Simulation summary

With r²SCAN+rVV10, we obtain for TlIrTeCl2 [Pnma] a magnetization M of 0.00 Bohr magnetons per atom.
Calculations on schafarzikite-type NiSb2O4 with r²SCAN+U yield a magnetization M of 0.00 Bohr magnetons per atom.
With DFT-HSE06, we obtain for orthorhombic Rb3TaS4 [Pnma, no. 62] a V/N of 33.3 Å³/atom.
With DFT-r2SCAN, we obtain for triclinic Cu3Fe2Te2O12 [P1, no. 1] a V/N of 10.7 Å³/atom.